Calculated properties

formula, case, functional, result
wurtzite AlN doped with 33.3% Sc on the cation sites, "cell and ions relaxed to zero stress, single Al₃₂Sc₁₆N₄₈ SQS cell", r²SCAN+rVV10, mean Born effective charge of Al (perpendicular to c) 2.63 e; mean Born effective charge of Al (along c) 2.77 e; mean Born effective charge of Sc (perpendicular to c) 3.00 e; mean Born effective charge of Sc (along c) 3.24 e; mean Born effective charge of N (perpendicular to c) -2.76 e; mean Born effective charge of N (along c) -2.92 e
wurtzite AlN doped with 16.7% In on the cation sites, "(0001) film, 0% epitaxial strain, one Al₄₀In₈N₄₈ SQS supercell", r²SCAN+rVV10, mean Born effective charge of Al (perpendicular to c) 2.56 e; mean Born effective charge of Al (along c) 2.69 e; mean Born effective charge of In (perpendicular to c) 2.64 e; mean Born effective charge of In (along c) 2.88 e; mean Born effective charge of N (perpendicular to c) -2.57 e; mean Born effective charge of N (along c) -2.72 e